Computed values

Calculations on lone cadmium atom on a free-standing one-layer 1T-SnS$_{2}$ membrane with one missing S atom in the top face with RPBE on r2SCAN+rVV10 geometries (remark: the same calculation in r2SCAN+rVV10 missed its lab check; a lower state that displaces an atom of the sheet isn't counted) yield a −ΔE$_{ads}$ at the most stable site, relative to the free atom of 0.04 eV and a most favourable site energy, adatom on the perfect sheet taken as zero of -0.65 eV.
Calculations on the W_Ru + H_i defect complex in Ru (P6$_{3}$/mmc) (96-site supercell) with PBEsol on rescaled r2SCAN geometries (remark: not checked against measurements) yield a binding energy (most stable structure identified, positive for attraction and negative for repulsion) of 0.022 eV.
With HSE06+rVV10 on r2SCAN+rVV10 geometries, we obtain for one Zr atom on free-standing monolayer GaS with one S vacancy in the upper face (remark: the same calculation in r2SCAN+rVV10 missed its lab check; a lower state that displaces an atom of the sheet isn't counted) a −ΔE$_{ads}$ at the most stable site, relative to the free atom of 5.08 eV and a most favourable site energy, adatom on the perfect sheet taken as zero of -1.80 eV.
Calculations on the Ti-O pair (Ti on Al's site and interstitial O) in RuAl (Pm-3m) (CsCl type structure, 108-site supercell) with DFT-r2SCAN (remark: not checked against measurements) yield a binding energy (most stable structure identified, positive for attraction and negative for repulsion) of 0.243 eV.
With PBEsol on rescaled r2SCAN geometries, we obtain for the Ru_Mo + C_i defect complex in Mo (Im-3m) (108-site supercell, 3.56 Å apart, sharing 2 host neighbours, C beside 6 Mo) (remark: not checked against measurements) a pair binding energy (positive when binding is favorable) of 0.054 eV.
Calculations on interstitial C paired with V substituting for Cu in Cu (Fm-3m) (108-site supercell) with RPBE on rescaled r2SCAN geometries (remark: not checked against measurements) yield a binding energy (most stable structure identified, positive for attraction and negative for repulsion) of 1.068 eV.
With rev-vdW-DF2 on r2SCAN+rVV10 geometries, we obtain for Ca adatom on free-standing 1H-MoSe$_{2}$ monolayer with a MoSe_3 vacancy cut from the upper face, one Mo removed with three of its Se neighbours (remark: the same calculation in r2SCAN+rVV10 missed its lab check) a −ΔE$_{ads}$ at the most stable site, relative to the free atom of 3.84 eV and a most favourable site energy, adatom on the perfect sheet taken as zero of -2.83 eV.
With PBEsol on rescaled r2SCAN geometries, we obtain for the C-H interstitial pair in Co (Fm-3m) (108-site supercell, 3.56 Å apart, sharing 1 host neighbour, C beside 6 Co, H beside 6 Co) (remark: not checked against measurements) a pair binding energy (positive when binding is favorable) of -0.020 eV.
With rev-vdW-DF2 on r2SCAN+rVV10 geometries, we obtain for one F atom on free-standing monolayer h-BN with a single B vacancy whose 3 rim atoms are replaced by O (remark: barely checked against measurements) an energy required to remove the atom from its most stable site to the free-atom state of 2.16 eV, an E$_{ads}$(½ F$_{2}$) at the deepest site of -0.98 eV and an energy of the most stable site referenced to the pristine-sheet adatom of -0.08 eV.
With rev-vdW-DF2 on r2SCAN+rVV10 geometries, we obtain for one Sn atom on free-standing monolayer 1H-MoS2 with Re in place of one Mo (remark: the same calculation in r2SCAN+rVV10 missed its lab check; a lower state that displaces an atom of the sheet isn't counted) a −ΔE$_{ads}$ at the most stable site, relative to the free atom of 1.30 eV and a most favourable site energy, adatom on the perfect sheet taken as zero of -0.09 eV.
With DFT-r2SCAN, we obtain for the defect complex of Ge_Si with off-centre C_Ni in NiSi (Pnma) (MnP type structure, 96-site supercell, 3.04 Å apart, on lattice sites 2.39 Å apart, sharing no host neighbours, C beside 4 Si and 1 Ni) (remark: not checked against measurements; may include binding to the vacancy beside C) a pair binding energy (positive when binding is favorable) of 0.142 eV.
Calculations on one Br atom on free-standing 1H-MoS$_{2}$ monolayer containing one O_S substitution in the upper S sublayer with HSE06-D3(BJ) on r2SCAN+rVV10 geometries (remark: barely checked against measurements) yield an energy required to remove the atom from its most stable site to the free-atom state of 0.73 eV, an E$_{ads}$(½ Br$_{2}$) at the deepest site of 0.42 eV and an energy of the most stable site referenced to the pristine-sheet adatom of 0.01 eV.